Calculated properties

formula & system & theory & remark & binding energy to the surface (negative if bound) [eV] \\
\hline
CH$_{2}$ on clean Ir(111) & intact molecule, surface coverage 0.98 nm^-2 & RPBE & the same calculation in r2SCAN+rVV10 missed its lab check; at best metastable, as a reacted form is lower in r2SCAN+rVV10 & -3.83 \\